Computed values

1. Mo2Zr2S5Te3 (space group #156): rVV10 lowest optical phonon at the zone centre (negative if imaginary) 12.77 cm⁻¹
2. CrAl (space group #221): CHGNet 0.3.0 (machine-learned potential) (remark: not the ground state) volume 13.5 Å³ per atom